First-principles data

formula; space group; system; functional; remark; result
Ba2HfOS3; Immm; -; HSE06; -; "computed maximum gap around the Fermi energy 2.636 eV; computed energy gap between occupied and unoccupied states 2.636 eV"
FeNi5Pt8In2; Fmmm; -; r2SCAN+rVV10; -; magnetization M 0.6 Bohr magnetons per atom
TaNiCu; P-6m2; (11-20) surface, 8.3 Å film; PET-OMat-S (machine-learned potential); -; surface energy σ 2.2 J/m^2
NbRhAs2(001) surface; Pnma, no. 62; d_slab = 12.7 Å; HSE06; -; WF 4.6 eV
LiCa2NSe; P4/mmm, no. 123; point defect Ge_{N}, sublattice concentration 1/8; r²SCAN; -; "a 4.901 Å; lattice parameter c 4.060 Å; ⟨d⟩ from the doped site to its 2 NNs 2.327 Å; volumetric strain based on volume per atom 5.818 %"
BaCuAs(110) surface; I41md, no. 109; d_slab = 6.2 Å; HSE06; -; CBM depth below vacuum 2.3 eV
CuSnF6; P-1, no. 2; -; r²SCAN; -; largest on-site spin moment 0.810 μB
TaNbMo2(010) surface; Cmm2, no. 35; d_slab = 6.9 Å; BEEF-vdW; -; DOS within ~0.2 eV of EF 1.039 states/eV per atom
Sc3ZnAl2; P4/mmm, no. 123; point defect Ga_{Zn}, sublattice concentration 1/4; HISS; -; DOS within ~0.4 eV of EF 0.371 states/eV per atom
Sc4PS4; I4/m; neutral Sc vacancy, 36-atom cell, from the pure elements; r2SCAN+rVV10; -; energy of formation 3.9 eV
B2 HfRu; Pm-3m; (110) surface, 18.1 Å film; GGA-PBEsol; -; DOS within ~0.2 eV of EF 0.438 states/eV per atom
WAlO4; C2/m, no. 12; point defect Se_{O} (site 3 of 3), sublattice concentration 1/24; rev-vdW-DF2; doubtful: it includes the strain energy of another functional's geometry; substitution energy 7.6 eV
Y5RuIr4; P4/mmm; (110) surface, 9.6 Å film; PET-MAD-S 1.6 (machine-learned potential); -; surface energy σ 1.6 J/m^2
NbMo2Al8; -; (100) film, about 14 Å thick (on the ordered crystal's own axes), with Cu for the outermost Al; HISS; -; WF 4.6 eV
GdCrO4; -; (110) film, about 10 Å thick, with Se for the outermost O; HSE06; -; computed energy band gap 0.0 eV
Zr5TaSb2; C2/c, no. 15; point defect Ta_{Zr}^{0} (6-fold site), 32-atom cell, μi = μi(pure element); r2SCAN+SOC; doubtful: it includes the strain energy of another functional's geometry; energy of formation 1.0 eV